[PBE+D3(BJ)] laitakarite (Bi4Se3) (space group R-3m), neutral selenium-on-bismuth antisite (SeBi) (next to 6 Se), 28-atom simulation cell, Se-rich chemical potentials: E_f = 1.05 eV
[DFT (PBE)] FeGa2Se4 (space group P-42m), neutral Se vacancy, 28-atom cell, from the pure elements: E_f = 2.64 eV
[PBE+D3(BJ)] Si2CGe (space group Cm), neutral silicon vacancy defect (VSi) (site 1 of 6), 36-atom supercell, referenced to the pure elements (remark: doubtful: it includes the strain energy of another functional's geometry): E_f = 0.04 eV
[DFT (PBE)] hexagonal LaCl3 (space group P6_3/m), neutral lanthanum vacancy defect (VLa), 24-atom simulation cell, La-rich chemical potentials: E_f = 12.64 eV
[rev-vdW-DF2] MoVSeTe3 (space group P3m1), neutral V vacancy, 24-atom cell, from the pure elements: E_f = 1.86 eV
[DFT (PBE)] Cd3SSe2 (space group I-4m2), neutral cadmium vacancy defect (VCd) (next to 4 Se), 30-atom supercell, referenced to the pure elements (remark: doubtful: it includes the strain energy of another functional's geometry): E_f = 3.23 eV
[DFT (PBE)] SnSi3C4 (space group R3m), neutral interstitial oxygen (O_i), 32-atom supercell, referenced to the pure elements: E_f = 0.27 eV
[DFT (PBEsol)] Zr3C2 (space group R-3c), neutral carbon interstitial (C_i), 30-atom simulation cell, C-rich chemical potentials: E_f = -1.64 eV